Simulation summary

compound & symmetry & case & theory & remark & result \\
\hline
silanol-terminated SiO$_2$ (α-cristobalite, (101) face) with 4.9 single ≡Si–OH sites per nm² & - & C atom (in C4H9Cl2HfO; bonded to O and 3 C) of the adsorbed product of the step O-HfCl3* + tBuOH → O-HfCl2(OtBu)* + HCl (earlier: HfCl4 binds at O-H and loses Cl as HCl), coverage 0.61 per nm² & PBEsol ΔSCF on r2SCAN+rVV10 geometries & its lab check passed, but had no case like this; the product may have lower forms & core-level C 1s binding energy (from the vacuum level of the adsorbate-free surface, calibrated to one measured line) 292.10 eV \\
the gas-phase reaction ZnMe(dmae) → ZnMe + dmae & - & dmae: 2-dimethylaminoethoxo & ωB97M(2)//PBE0-D3(BJ) & not checked against measurements & bond dissociation enthalpy at 298 K 421.9 kJ/mol \\
C & Fd$\bar{3}$m & Cl$_{\mathrm{C}}$, charge 0, spin 3/2, about C2v symmetry & HSE06 & such values missed their lab check; the ground state is unsure; not corrected for spin contamination & zero-field splitting D (spin-spin part only) 1511 MHz; size of the zero-field splitting E (spin-spin part only) 296 MHz \\
gaseous NCCHO & - & - & PBE0-D3(BJ) & - & dipole moment 2.45 D; HOMO energy -9.24 eV; theoretical HOMO-LUMO gap 6.11 eV; zero-point energy 70.0 kJ/mol; standard entropy at 298 K 271 J/(mol K) \\